First-principles data

Crystal & Case & Method & Remark & Result \\
\hline
polar orthorhombic (Pca21) ZrO2 with Al on 6.25% of the cation sites and compensating vacancies on 1.56% of the O sites & (001) film at -3% biaxial strain, one quasi-random Zr30Al2O63 cell, single domain, axis 1 the long one and 3 along the polarization as counted from fluorite & LDA & not checked against measurements; functionals disagree widely & piezoelectric constant e33 -0.44 C/m² \\
Al$_{0.67}$Sc$_{0.33}$N (wurtzite), Y content 16.7% of cation sites & (0001) thin film under +1% biaxial strain, one quasirandom Al$_{24}$Sc$_{16}$Y$_{8}$N$_{48}$ supercell, monodomain state & LDA & not checked against measurements & piezoelectric constant e33 3.75 C/m²; piezoelectric constant e31 -0.90 C/m²; piezoelectric constant e15 -0.17 C/m²; piezoelectric constant e31,f of a clamped film -4.45 C/m² \\
lithium- and phosphorus-codoped wurtzite AlN, with 16.7% and 16.7% of cation sites occupied, respectively & unstressed single-domain crystal, disorder represented by a single Al$_{32}$Li$_{8}$P$_{8}$N$_{48}$ quasirandom cell & LDA & not checked against measurements; the gap is narrow, which makes responses unsure & piezoelectric constant e33 2.02 C/m²; piezoelectric constant e31 -0.34 C/m²; piezoelectric constant e15 -0.18 C/m²; piezoelectric constant e31,f of a clamped film -1.17 C/m² \\
zinc- and silicon-codoped wurtzite AlN, with 16.7% and 16.7% of cation sites occupied, respectively & (0001) thin film under +1% biaxial strain, one quasirandom Al$_{32}$Zn$_{8}$Si$_{8}$N$_{48}$ supercell, monodomain state & LDA & not checked against measurements & piezoelectric constant e33 1.51 C/m²; piezoelectric constant e31 -0.52 C/m²; piezoelectric constant e15 -0.30 C/m²; piezoelectric constant e31,f of a clamped film -0.98 C/m² \\
Al$_{0.67}$Sc$_{0.33}$N (wurtzite), Ga content 8.33% of cation sites & unstressed single-domain crystal, disorder represented by a single Al$_{28}$Sc$_{16}$Ga$_{4}$N$_{48}$ quasirandom cell & HSE06 & not checked against measurements & piezoelectric constant e33 2.44 C/m²; piezoelectric constant e31 -0.71 C/m²; piezoelectric constant e15 -0.24 C/m²; piezoelectric constant e31,f of a clamped film -2.25 C/m² \\
polar orthorhombic (Pca21) ZrO$_{2}$ with Ba on 3.12% of the cation sites and compensating vacancies on 1.56% of the O sites & coherently strained (001) film, 0% biaxial, disorder represented by one Zr$_{31}$BaO$_{63}$ quasirandom cell, single ferroelectric domain, 1-axis long, 3-axis parallel to the fluorite-referenced polarization & LDA & not checked against measurements & piezoelectric constant e33 -1.81 C/m²; piezoelectric constant e31 -1.16 C/m²; piezoelectric constant e32 -1.91 C/m²; piezoelectric constant e15 -0.17 C/m²; piezoelectric constant e24 0.69 C/m² \\
polar orthorhombic (Pca21) HfO2 with Y on 6.25% of the cation sites and compensating vacancies on 1.56% of the O sites & (111) film at -1% biaxial strain, one quasi-random Hf30Y2O63 cell, single domain, axis 1 the long one and 3 along the polarization as counted from fluorite & r²SCAN+rVV10 & not checked against measurements & piezoelectric constant e33 -1.42 C/m²; piezoelectric constant e31 -1.11 C/m²; piezoelectric constant e32 -1.38 C/m²; piezoelectric constant e15 -0.13 C/m²; piezoelectric constant e24 0.64 C/m² \\
magnesium- and hafnium-codoped wurtzite AlN, with 16.7% and 16.7% of cation sites occupied, respectively & (0001) thin film under +1% biaxial strain, one quasirandom Al$_{32}$Mg$_{8}$Hf$_{8}$N$_{48}$ supercell, monodomain state & PBEsol & not checked against measurements & piezoelectric constant e33 2.84 C/m²; piezoelectric constant e31 -0.68 C/m²; piezoelectric constant e15 -0.23 C/m²; piezoelectric constant e31,f of a clamped film -2.54 C/m² \\